Calculated properties

* SnPb2Cd2S5 (Cm): PET-MAD-S 1.6+D3(BJ) (machine-learned potential) formation energy -0.70 eV per atom